Calculated properties

Formula  Case  Functional  Remark  Result
Ga-Zn-O in the amorphous phase (Ga:Zn at. ratio 1:2)  O atom (bonded to 1 Ga and 2 Zn; 3.70 Å from the defect) at an O vacancy (charge +2; the missing O was bonded to 4 Zn; nearest metals Zn at 2.1 Å, Zn at 2.4 Å, Zn at 2.5 Å, Zn at 2.9 Å and Ga at 3.0 Å)  r2SCAN  such values missed their lab check; a learned potential made the glass; includes a lasting rearrangement of the glass  C_Q (e²qQ/h) of ¹⁷O 6.27 MHz; η (EFG) 0.54
[Au(C2H5NO2)(OH)(H2O)2]²⁺ dissolved in water  square planar, singlet, ligand bound by 1 amine N, protonated at carboxyl O; ligand, in any protonation state: glycinate  ωB97M-V/SMD//B3LYP-D4 with no outer waters  -  HOMO level -11.359 eV; LUMO energy level (E_LUMO, potentially a diffuse state) -1.749 eV; solvation energy from a continuum solvent model -978.9 kJ mol⁻¹; dipole moment in the center-of-mass frame 10.82 D
isolated neutral Mg–La diatomic system  vs. E_cm, classical scattering on the repulsive part of V(r), lowest state found  scalar-relativistic PBE0  not checked against measurements  transport cross section at 100 eV 4.32 Å²; transport cross section at 300 eV 2.35 Å²; transport cross section at 1000 eV 1.17 Å²; transport cross section at 3000 eV 0.555 Å²
P substituting for Co at the coincidence interface between O-terminated α-quartz SiO2(0001) and B20 CoSi(001)  substitutional on Co (2.1 Å from the interface plane, one solute per 1.54 nm²), 8:7 commensurate cells, misorientation 0°, SiO2 strains 2.9% and 1.8%  r2SCAN  not checked against measurements; an idealized interface, with no sites tried inside the SiO2; the partner has distorted; the host has moments that may be an artifact; the interface was relaxed in a higher electronic state; the solute relaxes over 1 Å off that site  segregation energy from substitutional solution in the CoSi bulk (negative when the solute is bound) -4.29 eV
amorphous In-Zn oxide (In:Zn = 1:2)  O atom (bonded to 3 Zn; 3.44 Å from the defect) at an O vacancy (charge +2; the missing O was bonded to 3 In and 1 Zn; nearest metals In at 2.3 Å, Zn at 2.5 Å, In at 2.7 Å, In at 3.2 Å and In at 3.3 Å)  r2SCAN  not checked against measurements; a learned potential made the glass; without the cell's charged background, about 0.2 eV higher per unit of positive charge; with the core hole its sign may differ  O 1s binding energy shift in the initial-state approximation, relative to the O mean in the pristine film -0.46 eV; initial-state contribution to the O 1s binding energy shift, referenced to the same atom with no defect present 0.13 eV
unsupported 6-cation-layer (001) slab cleaved from ferroelectric o-Hf0.5Zr0.5O2 (Pca21)  polar c axis, alternating Hf and Zr planes, 1 HCl adsorbed on each surface per 26 Å² cell, surfaces labeled by the as-cut polarization  r2SCAN on r2SCAN+rVV10 geometries  not checked against measurements; the film left that phase as it relaxed, and what it became depends on the search; sensitive to the arrangement of H  vacuum level offset ΔE_vac (positive polar face minus negative polar face) 0.00 eV
reaction of RhCl(CO)2 with HI to form RhI(CO)2 and HCl in the gas phase  -  PBE0-D3(BJ)//ωB97X-D3(BJ)  the same calculation in ωB97M-V missed its lab check on transition metals' reaction enthalpies  molar reaction enthalpy Δ_rH at T = 298 K -32.5 kJ mol⁻¹
low-density amorphous structure of InGaZnO4 at 5.24 grams per cubic centimetre  O atom (of a hydroxyl; neighbours Zn at 1.95 Å (which has 4 O), Zn at 2.07 Å (4 O), In at 2.35 Å (6 O); H at 0.969 Å; 0.97 Å from the defect) at interstitial H (charge +1; as a hydroxyl; nearest metals Zn at 2.4 Å, Zn at 2.5 Å, In at 2.7 Å, Ga at 3.5 Å and In at 3.6 Å), broadened by 1 eV, energy scale aligned to the experimental peak of ZnO  r2SCAN with half a core hole  not checked against measurements; a learned potential made the glass  O K-edge absorption intensity at the top of peak 1 of 3 (as a cross section) 1.46 Mb; O K-edge XAS intensity at the top of peak 2 of 3 (as a cross section) 0.58 Mb; O K-edge NEXAFS cross section at the 3rd of 3 maxima 0.42 Mb
substitutional Sb atom in the top layer of Ta(110)  -  BEEF-vdW on rescaled rev-vdW-DF2 geometries  the same calculation in rev-vdW-DF2 missed its lab check on pure metals  substitution energy of Sb for Ta (Sb referenced to gas-phase SbH3 minus 3/2 H2, Ta to solid Ta) -3.05 eV; E_seg (vs. equivalent site 4.6 Å deep, negative when this site is preferred) -1.58 eV
isolated neutral O–Co diatomic system  interaction energy as a fraction of the bare internuclear repulsion, lowest state identified  scalar-relativistic r2SCAN  not checked against measurements  screening function of the repulsive pair potential at 0.4 Å 0.111; screening function of the repulsive pair potential at 0.45 Å 0.0870; screening function of the repulsive pair potential at 0.5 Å 0.0675; screening function of the repulsive pair potential at 0.6 Å 0.0411
conversion of aqueous [Hg(NH3)(H2O)5]²⁺ to [Hg(NH3)(OH)(H2O)2]⁺ and H⁺ accompanied by loss of 2 H2O molecules  -  PBE0-D3(BJ)/SMD//B3LYP-D4 with 12 explicit outer waters  the same calculation in ωB97M-V/SMD missed its lab check; the method's mean absolute error on like measurements is 2.2 log units  acid dissociation exponent at 25 °C 0.0
reaction Ti(HN(CH3)2)(NH2)(Cp)* → Ti(NH2)(Cp)* + HN(CH3)2* on N/Ti-terminated TiN(100)  -  rev-vdW-DF2  -  TS Ti···N distance (bond cleavage) 3.20 Å; absolute value of the transition-state imaginary frequency, frozen slab 67 cm⁻¹; net Bader charge of the adsorbate at the transition state 0.15 e; ZPE correction to the forward barrier -0.06 eV
amorphous In-Ga-Zn-O (In:Ga:Zn = 2:1:3)  In atom (with a share of the trapped electrons; neighbours O at 2.08, 2.09, 2.34 and 2.46 Å; nearest metal Ga at 2.62 Å; 2.65 Å from the defect) at interstitial H (charge -1; as a hydroxyl; nearest metals Zn at 2.4 Å, Zn at 2.5 Å, In at 2.6 Å, In at 2.6 Å and In at 2.7 Å)  HSE06 ΔSCF on r2SCAN geometries  not checked against measurements; a learned potential made the glass; metals trap two of the electrons, and in HSE06 such forms are almost never as stable as charge +1; includes a lasting rearrangement of the glass; without the cell's charged background, about 0.2 eV higher per unit of positive charge  indium 3d core-level binding energy minus its mean value in the film without defects -0.02 eV
Rh  point defect B_{i}, ground-state configuration along the migration path  PBEsol  this method missed its lab check  one third of the trace of the isotropic elastic dipole tensor, Tr(P)/3 (positive if the defect expands the lattice) 15.9 eV
bare ruthenium(0001)  reaction HfCp(NMe2)3 → C11H22HfN3* + H* (by C-H scission; HfCp(NMe2)3 = (cyclopentadienyl)tris(dimethylamido)hafnium) at a full inhibitor layer of bis(dimethylamino)dimethylsilane (bound by SiMe2(NMe2)2 → SiC6H17N2* + ½ H2; 1.9 per nm²), 1.57 nm² supercell  r2SCAN+rVV10  an unconfirmed saddle; the inhibitors move aside, over an unknown barrier  Bader charge of the reacting C atom at the transition state 0.27 e; Bader charge of the reacting H atom at the transition state -0.09 e
bond-breaking step NH3* → NH2* + H* on fluorine-precovered molybdenum (110), 10.7 F nm⁻²  surface cell area 1.12 nm²  harmonic transition-state theory on RPBE//rev-vdW-DF2  the layer has a lower arrangement that the search missed; the barrier may be too high, as the path starts above the reactants' lowest state; any barrier to entering the layer is left out  log10 of the reactive sticking probability at 300 °C, assuming no blocking by the layer -4.9